DFT results

S5 Sn4 (space group C2/m) by r2SCAN meta-GGA → atomic volume 26.2 A^3/atom
double perovskite Ba2ScNbO6 (space group Fm-3m) by r2SCAN meta-GGA → atomic volume 14.0 A^3/atom